DFT results

r2SCAN run on Sc dissolved in Rh at 450 K finished: intergranular segregation free energy = -0.507 eV, minimum segregation energy = -0.604 eV, change in crystal volume due to one solute atom = 4.113 Å3
r2SCAN run on Ba dissolved in Pd at 850 K finished: intergranular segregation free energy = -1.266 eV, minimum segregation energy = -1.746 eV, change in crystal volume due to one solute atom = 16.845 Å3
r2SCAN run on Bi in Ag at 500 K finished: intergranular segregation free energy = -0.372 eV, minimum segregation energy = -0.623 eV, change in crystal volume due to one solute atom = 12.778 Å3
r2SCAN run on I dissolved in Ta at 650 K finished: intergranular segregation free energy = -1.242 eV, minimum segregation energy = -1.065 eV, change in crystal volume due to one solute atom = 3.975 Å3
r2SCAN run on Re in Co at 450 K finished: intergranular segregation free energy = -0.315 eV, minimum segregation energy = -0.618 eV, change in crystal volume due to one solute atom = 4.129 Å3
r2SCAN run on N in Al at 700 K finished: intergranular segregation free energy = -0.361 eV, minimum segregation energy = -0.433 eV, change in crystal volume due to one solute atom = 11.774 Å3
r2SCAN run on O dissolved in Cu at 600 K finished: intergranular segregation free energy = -0.838 eV, minimum segregation energy = -1.205 eV, change in crystal volume due to one solute atom = 11.531 Å3
r2SCAN run on Tl dissolved in Ti at 600 K finished: intergranular segregation free energy = -0.370 eV, minimum segregation energy = -0.432 eV, change in crystal volume due to one solute atom = 4.561 Å3
r2SCAN run on W dissolved in Ni at 700 K finished: intergranular segregation free energy = -0.230 eV, minimum segregation energy = -0.294 eV, change in crystal volume due to one solute atom = 5.215 Å3
r2SCAN run on Mo in Au at 900 K finished: intergranular segregation free energy = -0.110 eV, minimum segregation energy = -0.054 eV, change in crystal volume due to one solute atom = 0.105 Å3
r2SCAN run on Bi dissolved in W at 600 K finished: intergranular segregation free energy = -2.478 eV, minimum segregation energy = -2.946 eV, change in crystal volume due to one solute atom = 6.495 Å3
r2SCAN run on Sr dissolved in W at 850 K finished: intergranular segregation free energy = -2.775 eV, minimum segregation energy = -3.388 eV, change in crystal volume due to one solute atom = 8.009 Å3